Calculated properties

formula  case  method  remark  result
reaction cyclo[CH(SiCl3)CHCHCHCH]* → cyclo[CH(SiCl2)CHCHCHCH]* + Cl* on Si-terminated C49-TiSi2(021) (axes a < c < b)  -  optB88-vdW//rev-vdW-DF2  not checked against measurements  reaction energy (each species adsorbed separately) -0.69 eV
SiH$_2$Cl$_2$(ads) → SiHCl$_2$(ads) + H(ads) on Si-terminated RhSi(011) (MnP type, axes b < a < c)  -  optB88-vdW//rev-vdW-DF2  not checked against measurements  reaction energy (each species adsorbed separately) -1.14 eV
CH$_3$CH(a) → CH$_2$CH(a) + H(a) on the Ir(211) facet  -  r2SCAN+rVV10//rev-vdW-DF2  not checked against measurements  reaction energy (each species adsorbed separately) -0.71 eV
Cu(100) with a terrace I density of 3.9 per nm²  etch step *CuI + *I → CuI2(g) (the Cu is an adatom, and takes I from the terrace), lateral cell area of 1.01 nm²  r2SCAN+rVV10  not checked against measurements  reaction energy (to the adsorbed products, before desorption) -0.01 eV; reaction energy (to the adsorbed product in its lowest form found) -0.36 eV
Si(100)-(2×1) with two H per dimer, one on each dimer atom  reaction Si-H* + EtOH → Si-OEt* + H2 (EtOH = ethanol), lateral cell area: 1.18 nm²  HSE06-D3(BJ)//r2SCAN+rVV10  not checked against measurements  reaction energy (from the separated reactants to the adsorbed products) -0.79 eV; reaction energy (from the separated reactants to the separated products) -0.71 eV; desorption energy of the gaseous product 0.08 eV
surface reaction CH$_3$NC(CH$_3$)NC(ads) + O(ads) → CH$_2$NC(CH$_3$)NC(ads) + OH(ads) on Ru(10-15)  -  optB88-vdW//rev-vdW-DF2  not checked against measurements  reaction energy (each species adsorbed separately) 0.05 eV
H-terminated 4H-SiC(000-1) with bilayer steps  reaction H(g) + H* → H2(g) (abstraction by a radical) at a surface Si atom at a step's edge, 2.62 nm² slab cell  RPBE//r2SCAN+rVV10  not checked against measurements  reaction energy (from the separated reactants to the separated products) -0.89 eV
Ge(100)-(2×1) with two H per dimer, one on each dimer atom  reaction Ge-H* + SiMe3(NMe2) → Ge-SiMe3* + HNMe2 (SiMe3(NMe2) = (dimethylamino)trimethylsilane), lateral cell area: 1.28 nm²  HSE06-D3(BJ)//r2SCAN+rVV10  not checked against measurements  reaction energy (from the separated reactants to the adsorbed products) -0.69 eV; reaction energy (from the separated reactants to the separated products) -0.34 eV; desorption energy of the gaseous product 0.35 eV
pristine GaN(10-10)  etch step *GaF + HF(g) → *GaF-F + H (on 1 N) (HF splitting its H-F bond; once the site has reacted with 1 HF), periodic slab with a lateral area of 0.99 nm²  r2SCAN+rVV10  not checked against measurements; other bonds change too  reaction energy (from the separated reactants to the product) -2.29 eV
Ta–I bond cleavage in adsorbed TaI, leaving Ta* and I*, on Al$_3$Ta(110) with Al termination  -  rev-vdW-DF2  this method puts whole depositions too far uphill  reaction energy (each species adsorbed separately) 0.67 eV
SiH$_2$OH* → SiHOH* + H* on the Si-terminated (10-11) surface of hexagonal MoSi$_2$  -  r2SCAN+rVV10//rev-vdW-DF2  not checked against measurements; the surface itself rearranges  reaction energy (each species adsorbed separately) -0.42 eV
amorphous SiO$_2$ with 4.1 OH/nm²  reaction [C2H3O2]* + Ru(acac)2(CO)2 → [C2H3O2]Ru(acac)2(CO)* + CO (Ru(acac)2(CO)2 = bis(acetylacetonato)dicarbonylruthenium) at a full inhibitor layer of acetic acid (bound by AcOH + OH* → C2H3O2* + H2O; 3.4 per nm²), lateral cell area: 1.45 nm²  ωB97M-V//r2SCAN+rVV10  not checked against measurements; one patch of a glass that a learned potential made; the slab has a lower form  reaction energy (from the separated reactants to the adsorbed products) 0.00 eV
clean TiN(100) surface  reaction TiCl4 → TiCl3* + Cl* at a full inhibitor layer of acetic acid (bound by AcOH → C2H3O2* + ½ H2; 5.6 per nm²), less one molecule per cell,, lateral cell area: 1.78 nm²  rev-vdW-DF2//r2SCAN+rVV10  not checked against measurements  reaction energy (from the separated reactants to the adsorbed products) -0.95 eV
*SiHOCH(CH$_2$N(CH$_3$)$_2$)(CH$_3$) → *SiOCH(CH$_2$N(CH$_3$)$_2$)(CH$_3$) + *H over Ni(111)  -  RPBE//rev-vdW-DF2  not checked against measurements  reaction energy (each species adsorbed separately) -0.36 eV
Si0.5Ge0.5(100)-(2×1), with one H on each dimer atom  etch step (*Si)SiH3 + *Ge-H → *Si + *Ge + SiH4(g) (SiH4 leaving, with a neighbour's H; once the site has reacted with 2 H2), at the Si that starts bonded to H at 1.48, H at 1.48, H at 1.49 and Si at 2.35 Å, whose 2.35 Å bond breaks, 1.22 nm² cell  RPBE//r2SCAN+rVV10  not checked against measurements; may include the relief of strain in an etched pit; one random arrangement of the alloy  reaction energy (to the adsorbed products, before desorption) 0.58 eV
amorphous SiO2 with one OH group to six Si (modelled as Si36O75H6)  reaction Si-OH + NH3 → Si-NH2 + H2O of one molecule with one Si-OH bond, at one 1.62 Å bond picked for a low product, with the attacked Si bonded to 4 O, and the leaving O to 1 H and 1 Si at an angle of 114° to the bond  PBE0-D3(BJ) on r2SCAN+rVV10 geometries  the same calculation in r2SCAN+rVV10 missed its lab check on reaction energies; the glass is a bond-switching model  reaction energy (from the free gas and the empty glass, with the by-product removed to the gas, negative if favourable) 0.32 eV